DFT results

PET-OMat-S (machine-learned potential) predicts that rhombohedral Al4CdP4Te (R3m) has a V/N of 23 Å³ per atom.